compound	case	method	remark	result
amorphous HfAl2O5	Ga on Al's site, mean over sites	r2SCAN	the same calculation in HSE06 failed its lab check; a learned potential made the glass	trap level E_t − E_v (+/0) 0.10 eV; trap level E_t − E_v (0/−) 4.55 eV; trap level E_t − E_v (−/2−) 3.58 eV; trap level E_t − E_v (0/2−) 4.06 eV
a-Ta₂₈.₅₇O₇₁.₄₃	oxygen interstitial (Oᵢ)	HSE06	this method failed its lab check; a learned potential made the glass	standard deviation of the (+1/0) trap level above E_V among sites 0.29 eV; standard deviation of the (0/-1) trap level above E_V among sites 0.25 eV; standard deviation of the (-1/-2) trap level above E_V among sites 0.19 eV; standard deviation of the (0/-2) trap level above E_V among sites 0.21 eV; standard deviation of the (+1/-2) trap level above E_V among sites 0.20 eV